Ba6Au3In (space group P21/m, monoclinic), neutral vacant indium site, In-rich by r2SCAN → ΔEf without atomic relaxation 1.16 eV
MgAs2 (space group I4122, tetragonal), germanium substituting for arsenic by DD-RSH-CAM → (1+/0) thermodynamic transition level above the valence band edge 0.58 eV, (1+/0) thermodynamic transition level below the conduction band edge 1.01 eV, (0/1−) thermodynamic transition level above the valence band edge 0.68 eV, (0/1−) thermodynamic transition level below the conduction band edge 0.90 eV
CaBi4O9 (space group P2/c, monoclinic), fluorine substituting for oxygen, site 4g at 0.27 0.05 0.95, in equilibrium with the phases into which the crystal would decompose by r2SCAN with HSE06 band edges (remark: further charges may be stable) → energy of formation for net charge +1 with the electron chemical potential at the VBM -0.37 eV, energy of formation for net charge -1 with the electron chemical potential at the VBM 2.20 eV
Tl2Cu2Hf3Se8 (space group C2/m), (20-1) surface, ending in Tl over Se, from the bulk band edges by r2SCAN+rVV10 → EA 3.56 eV
α-Zn2V2O7 (space group C2/c, monoclinic), hydrogen in an interstitial position by r2SCAN with HSE06 band edges → unpaired electron count at charge +1 0.00, unpaired electron count at charge 0 1
NaBS2 (space group R-3c, rhombohedral), sulfur interstitial by HSE06 (remark: further charges may be stable) → (2+/0) thermodynamic transition level above the valence band edge 0.46 eV, (2+/0) thermodynamic transition level below the conduction band edge 3.04 eV, (0/2−) thermodynamic transition level above the valence band edge 1.88 eV, (0/2−) thermodynamic transition level below the conduction band edge 1.61 eV
alumotantite (AlTaO4), Va(Al) migration, ion charge: 3, path: the easiest by r2SCAN on a learned potential's paths → migration barrier Em 1.79 eV
η-Nb3Fe3N (space group Fd-3m, cubic), neutral vacant nitrogen site, N-rich by r2SCAN → formation enthalpy 3.58 eV
Bi2GeO5 (space group Cmc21, orthorhombic), bismuth-on-germanium antisite defect by HSE06 → (1+/0) thermodynamic transition level above the valence band edge 1.02 eV, (1+/0) thermodynamic transition level below the conduction band edge 2.78 eV, (0/1−) thermodynamic transition level above the valence band edge 1.17 eV, (0/1−) thermodynamic transition level below the conduction band edge 2.62 eV
rock-salt BaTe, potassium substituting for barium, in the growth that favours it most by r2SCAN+rVV10 with HSE06 band edges (remark: further charges may be stable) → formation energy ΔEf with the Fermi level at the center of the bandgap 0.00 eV
AgAlP2S6 (space group Fdd2), P vacancy by HSE06 → (1+/0) thermodynamic transition level above the valence band edge 1.31 eV, (1+/0) thermodynamic transition level below the conduction band edge 1.85 eV, (0/1−) thermodynamic transition level above the valence band edge 1.46 eV, (0/1−) thermodynamic transition level below the conduction band edge 1.71 eV
BaIrO3 (0 0 1) (space group C2/c, monoclinic), outermost layer a half-occupied layer of Ir, subsurface O by r2SCAN → work function 4.22 eV
ordered SrI0.5Br1.5 (space group R-3m, rhombohedral) by r2SCAN+rVV10 → energy per unit area required to peel a layer from the bulk 9.1 meV Å⁻², per-atom exfoliation energy 57 meV per atom, monolayer ionization energy 7.55 eV, 1L electron affinity 2.28 eV
UNi2B2C (space group I4/mmm), (101) surface, ending in half a plane of U over Ni by r2SCAN → work function 2.56 eV
ScIr3B2 (0001) (space group P6/mmm, hexagonal), outermost layer a half-occupied layer of ScB2, subsurface 3 Ir by r2SCAN → work function 4.02 eV
rhombohedral LiTaO3, N(i) migration, triply positive by CCSD(T) embedded in RPA+ (remark: In earlier runs, with structures that HSE06 relaxed itself, its barrier was 0.95 eV, so r2SCAN's may not suit this or the later methods; this method missed its lab check) → energy barrier for diffusion within the (0 0 1) plane 0.90 eV